Q: What does r²SCAN+D3(BJ) give for TiPt2Se3Te3 (P3m1)?
A: The volumetric mass density is 8.264 g/cm^3, the avg. NN distance r_NN is 2.623 angstrom, the unit-cell edge length a is 3.802 angstrom, the unit cell dimension c is 16.98 angstrom and the mean Ti-site bond distance (CN = 6) is 2.764 angstrom.

Q: What does r²SCAN+D3(BJ) give for Br6 C4 (C2/m)?
A: The volumetric mass density is 2.801 g/cm^3, the avg. NN distance r_NN is 1.702 angstrom, the unit-cell edge length a is 9.210 angstrom, the unit cell dimension b is 12.12 angstrom, the unit cell dimension c is 5.997 angstrom and the angle β between the conventional lattice vectors a and c is 111.0 °.

Q: What does r2SCAN meta-GGA give for Pd6 Sc1 Ta1 (Cmmm)?
A: The volumetric mass density is 11.62 g/cm^3, the avg. NN distance r_NN is 2.772 angstrom, the unit-cell edge length a is 5.589 angstrom, the unit cell dimension b is 16.76 angstrom and the unit cell dimension c is 7.907 angstrom.

Q: What does DFT (PBEsol) give for Co3 Fe1 Mn4 (Pmmm)?
A: The volumetric mass density is 8.560 g/cm^3, the avg. NN distance r_NN is 2.418 angstrom, the unit-cell edge length a is 2.790 angstrom, the unit cell dimension b is 3.965 angstrom, the unit cell dimension c is 7.932 angstrom and the average Co-site bond length (first coordination sphere) is 2.502 angstrom.

Task: estimate the r2SCAN meta-GGA result for Y3Co3In (Cmcm).
Answer: volumetric mass density 6.501 g/cm^3, avg. NN distance r_NN 2.602 angstrom, unit-cell edge length a 4.308 angstrom, unit cell dimension b 10.12 angstrom, unit cell dimension c 13.08 angstrom and mean In-site bond distance (CN = 4) 2.734 angstrom

Q: What does r2SCAN meta-GGA give for Al1 Cd1 Y1 (P6_3/mmc)?
A: The volumetric mass density is 5.531 g/cm^3, the avg. NN distance r_NN is 2.885 angstrom, the unit-cell edge length a is 4.680 angstrom, the unit cell dimension c is 7.229 angstrom and the mean Cd-site bond distance (CN = 3) is 2.702 angstrom.

Task: estimate the r2SCAN meta-GGA result for Hf4ZnIn3 (I4/mmm).
Answer: volumetric mass density 11.44 g/cm^3, avg. NN distance r_NN 3.022 angstrom, unit-cell edge length a 4.334 angstrom, unit cell dimension c 17.38 angstrom and mean Zn-site bond distance (CN = 12) 3.027 angstrom

Q: What does r2SCAN meta-GGA give for Cu1 Ru2 Ti3 (P-3m1)?
A: The volumetric mass density is 7.857 g/cm^3, the avg. NN distance r_NN is 2.646 angstrom, the unit-cell edge length a is 4.338 angstrom, the unit cell dimension c is 5.309 angstrom and the mean Ru-site bond distance (CN = 14) is 2.834 angstrom.

Q: What does DFT (PBEsol) give for Ag7 Fe1 (I4/mmm)?
A: The volumetric mass density is 10.41 g/cm^3, the avg. NN distance r_NN is 2.834 angstrom, the unit-cell edge length a is 5.696 angstrom, the unit cell dimension c is 7.976 angstrom and the mean Fe-site bond distance (CN = 12) is 2.839 angstrom.

Q: What does r2SCAN meta-GGA give for Ge1 Ir2 Ti1 (Fm-3m)?
A: The volumetric mass density is 14.24 g/cm^3, the avg. NN distance r_NN is 2.674 angstrom, the unit-cell edge length a is 6.176 angstrom and the mean Ti-site bond distance (CN = 8) is 2.674 angstrom.

Q: What does r2SCAN meta-GGA give for Fe5 Mn1 Ni2 (P4/mmm)?
A: The volumetric mass density is 7.921 g/cm^3, the avg. NN distance r_NN is 2.475 angstrom, the unit-cell edge length a is 5.719 angstrom and the unit cell dimension c is 5.789 angstrom.

Task: estimate the r2SCAN meta-GGA result for Ni1 Ta1 (Pm-3m).
Answer: volumetric mass density 13.98 g/cm^3, avg. NN distance r_NN 2.644 angstrom, unit-cell edge length a 3.053 angstrom and mean Ni-site bond distance (CN = 8) 2.644 angstrom

Task: estimate the r2SCAN meta-GGA result for Ag2 Al4 Cu1 Ni1 (P3m1).
Answer: volumetric mass density 6.185 g/cm^3, avg. NN distance r_NN 2.503 angstrom, unit-cell edge length a 4.198 angstrom, unit cell dimension c 7.844 angstrom and mean Ni-site bond distance (CN = 11) 2.632 angstrom

Task: estimate the r2SCAN meta-GGA result for Ir1 Mo4 Rh1 Ta1 W1 (Pmm2).
Answer: volumetric mass density 13.89 g/cm^3, avg. NN distance r_NN 2.558 angstrom, unit-cell edge length a 4.971 angstrom, unit cell dimension b 4.972 angstrom, unit cell dimension c 5.048 angstrom and mean Rh-site bond distance (CN = 12) 2.795 angstrom

Q: What does DFT (PBEsol) give for Li1 Mn1 Pd2 (Fm-3m)?
A: The volumetric mass density is 8.325 g/cm^3, the avg. NN distance r_NN is 2.611 angstrom, the unit-cell edge length a is 6.029 angstrom and the mean Li-site bond distance (CN = 8) is 2.611 angstrom.

Task: estimate the DFT (PBEsol) result for Co1 Pd3 (P4/nmm).
Answer: volumetric mass density 11.57 g/cm^3, avg. NN distance r_NN 2.591 angstrom, unit-cell edge length a 2.679 angstrom, unit cell dimension c 15.13 angstrom and mean Pd-site bond distance (CN = 12) 2.719 angstrom

Q: What does r2SCAN meta-GGA give for C2 Hf4 Se1 Te1 (P-6m2)?
A: The volumetric mass density is 11.74 g/cm^3, the avg. NN distance r_NN is 2.451 angstrom, the unit-cell edge length a is 3.477 angstrom, the unit cell dimension c is 12.76 angstrom and the mean Hf-site bond distance (CN = 3) is 2.318 angstrom.

Q: What does r2SCAN meta-GGA give for Cd1 Mg1 Se2 (C2/m)?
A: The volumetric mass density is 5.609 g/cm^3, the avg. NN distance r_NN is 2.775 angstrom, the unit-cell edge length a is 13.10 angstrom, the unit cell dimension b is 3.948 angstrom, the unit cell dimension c is 6.849 angstrom and the angle β between the conventional lattice vectors a and c is 100.0 °.

Task: estimate the r2SCAN meta-GGA result for H6 In1 Tl1 (Fm-3m).
Answer: volumetric mass density 4.662 g/cm^3, avg. NN distance r_NN 1.915 angstrom, unit-cell edge length a 7.738 angstrom and mean H-site bond distance (CN = 2) 1.935 angstrom

Task: estimate the r2SCAN meta-GGA result for Ag3 Al5 Ir1 Pt1 (P4mm).
Answer: volumetric mass density 9.090 g/cm^3, avg. NN distance r_NN 2.730 angstrom, unit-cell edge length a 2.885 angstrom, unit cell dimension c 18.56 angstrom and mean Ag-site bond distance (CN = 14) 3.003 angstrom

Task: estimate the HSE06 hybrid DFT result for H1 I1 Na2 (P4/mmm).
Answer: volumetric mass density 2.604 g/cm^3, avg. NN distance r_NN 3.001 angstrom, unit-cell edge length a 4.298 angstrom, unit cell dimension c 6.002 angstrom and mean I-site bond distance (CN = 6) 3.026 angstrom

Q: What does DFT (PBEsol) give for TaFeSb (P63mc)?
A: The volumetric mass density is 12.02 g/cm^3, the avg. NN distance r_NN is 2.507 angstrom, the unit-cell edge length a is 4.197 angstrom, the unit cell dimension c is 6.494 angstrom and the mean Ta-site bond distance (CN = 14) is 2.998 angstrom.

Q: What does r²SCAN+D3(BJ) give for Cl5 P1 (P4/nmm)?
A: The volumetric mass density is 2.201 g/cm^3, the avg. NN distance r_NN is 2.056 angstrom, the unit-cell edge length a is 7.363 angstrom, the unit cell dimension c is 5.795 angstrom and the average Cl-site bond length (first coordination sphere) is 2.069 angstrom.
When Cl5 P1 (tetragonal, P4/n) is measured, the density is 2.12 g/cm³ (X-ray density, X-ray diffraction).

Q: What does DFT (PBEsol) give for C4 Ta1 Ti2 W1 (C2/m)?
A: The volumetric mass density is 10.33 g/cm^3, the avg. NN distance r_NN is 2.159 angstrom, the unit-cell edge length a is 10.19 angstrom, the unit cell dimension b is 3.066 angstrom, the unit cell dimension c is 5.312 angstrom and the angle β between the conventional lattice vectors a and c is 100.0 °.